Calculated properties

1. glassy InGaZnO4, O atom (bonded to 2 In, 1 Ga and 1 Zn; 3.65 Å from the defect) at interstitial H (charge -1; as a hydroxyl; nearest metals Zn at 2.4 Å, Ga at 2.7 Å, In at 2.8 Å, In at 2.9 Å and Zn at 3.3 Å): r2SCAN meta-GGA (remark: such values missed their lab check; a learned potential made the glass; metals trap two of the electrons, and in HSE06 such forms are almost never as stable as charge +1; includes a lasting rearrangement of the glass) C_Q (e²qQ/h) of ¹⁷O -2.02 MHz, asymmetry parameter of the nuclear quadrupole interaction 0.60